Simulation summary

Compound  Theory  Stable charge state at midgap Fermi level [e]
Co replacing one Pd atom in isolated 1L pentagonal PdSe₂  r2SCAN+rVV10  0.00